{"formula": "amorphous SiO2 with 4.1 OH per nm²", "case": "surface Si atom (bonded to 3 O, and to N of the adsorbate; 1.7 Å below the adsorbate-free surface's top heavy atom) beside adsorbed atomic N, coverage 0.69 per nm²", "xc": "r2SCAN+rVV10", "remark": "one small patch, and a learned potential made the glass; the surface is metastable, as it has a lower form; a bond of the surface opens", "shortest bond length Si-O [Å]": 1.61, "longest bond length Si-O [Å]": 1.63, "bond length Si-N (to the adsorbate) [Å]": 1.76}